(112̄0)-oriented InGa₄P₂Sb₃ surface (R3m, #160), 4.2 Å film / MACE-MPA-0 (machine-learned potential) / surface energy: 0.38 J/m²
(001)-oriented Ta₂Pd surface (P4/nmm, #129), 9.3 Å film / rVV10 / surface energy: 3.44 J/m²
(112̄0)-oriented layered LiRhO₂ surface, 4.6 Å film / DFT (r2SCAN) / surface energy: 2.37 J/m²
(101̄1)-oriented Rh₂Co₃ surface (R3̄m, #166), 4.5 Å film / DFT-PBEsol / surface energy: 2.66 J/m²
(112̄0)-oriented V₃Ru₃Ga₂ surface (R3m, #160), 10.5 Å film / PET-OMAD-S (machine-learned potential) / surface energy: 2.33 J/m²
4H-Ag (P63/mmc), (11-20) surface, 4.3 Å film / hybrid DFT (HSE06) (remark: doubtful: it includes the strain energy of another functional's geometry) / surface energy: 0.93 J/m² [lab value: Ag (Fm-3m): mean surface energy 1.14 J/m²]
Y3Sb2S (P-3m1), (10-10) surface, 7.2 Å film / DFT (r2SCAN) / surface energy: 1.35 J/m²
(101̄0)-oriented Fe₂Co₂PtNi surface (P3̄m1, #164), 3.5 Å film / EAM (force field) / surface energy: 2.38 J/m²